Task: estimate the r2SCAN result for an Os dopant on a Rh site in rhodium aluminide (Pm3̄m).
Answer: Bader charge of Os -3.04 e, magnetic moment of Os 0 μB, relaxation volume 0.2 Å³, shortest Os-Al distance 2.57 Å and shortest Os-Rh distance 3.00 Å

Task: estimate the r2SCAN result for Os diffusing interstitially in diniobium nitride (P3̄1m).
Answer: Bader charge of Os (in the lowest state) -1.79 e, magnetic moment of Os (in the lowest state) 0 μB, relaxation volume (in the lowest state) 19.8 Å³ and shortest Os-Nb distance (in the lowest state) 2.29 Å

Q: What does r2SCAN give for Os migration by the vacancy mechanism in MoSi2 (I4/mmm) (on Mo's site, paired with a vacancy of Mo)?
A: The Bader charge of Os (in the lowest state) is -1.21 e, the magnetic moment of Os (in the lowest state) is 0 μB, the relaxation volume (in the lowest state) is -5.2 Å³, the shortest Os-Si distance (in the lowest state) is 2.60 Å and the shortest Os-Mo distance (in the lowest state) is 3.17 Å.

Task: estimate the r2SCAN result for one excess Os atom in dinickel silicide (Pnma) (occupying a Ni site after displacing its Ni atom).
Answer: Bader charge of Os -0.84 e, magnetic moment of Os 0 μB, relaxation volume 22.0 Å³, shortest Os-Si distance 2.39 Å and shortest Os-Ni distance 2.64 Å